Experiment gives GeTe (amorphous) an optical gap of 0.7 eV (298 K, Tauc extrapolation, optical absorption). We ran HSE06 on GeTe (Pnma) and found that its calculated least direct gap is 0.82 eV and its calculated band gap with spin-orbit coupling is 0.58 eV.
We ran r2SCAN on trigonal Rh₃Zn₂Sb(0001) surface (P3̄m1) and found that its surface energy is 1.3 J/m².